{"compound": "CrCoF6", "space_group": "R-3", "method": "PET-OMat-S (machine-learned potential)", "remark": "not the ground state", "shear modulus (Hill average) [GPa]": 33.65, "Young's modulus (Hill average) [GPa]": 77.22, "elastic constant C11 [GPa]": 73.71, "elastic constant C12 [GPa]": -10.07, "elastic constant C13 [GPa]": 35.08, "elastic constant C33 [GPa]": 104.7}
{"compound": "SnCaI4", "space_group": "C2/m", "method": "rVV10", "formation energy [eV/atom]": -1.4}
{"compound": "MnHfF6", "space_group": "P-1", "method": "GGA-PBEsol", "formation energy [eV/atom]": -3.2}
{"compound": "Ti3W2Ta4", "space_group": "P-3m1", "method": "HSE03", "density of states within about 0.2 eV of the Fermi level [states/eV per atom]": 1.197}
{"compound": "Al2PAs", "space_group": "R-3m", "method": "GGA-PBEsol", "remark": "doubtful", "static dielectric constant": 14}
{"compound": "Ba2NiSi3", "space_group": "Pmm2", "method": "WC", "density of states within about 0.2 eV of the Fermi level [states/eV per atom]": 0.620}
{"compound": "Co3Cu", "space_group": "Immm", "method": "r2SCAN meta-GGA", "lattice constant a [Å]": 3.540, "lattice constant b [Å]": 3.526, "lattice constant c [Å]": 7.066, "density [g/cm³]": 9.050, "mean distance to the nearest neighbour [Å]": 2.495, "mean distance from Cu to its 12 nearest neighbours [Å]": 2.498}
{"compound": "GaIn2AgF6", "space_group": "P-3m1", "method": "r2SCAN meta-GGA", "volume [Å³/atom]": 18}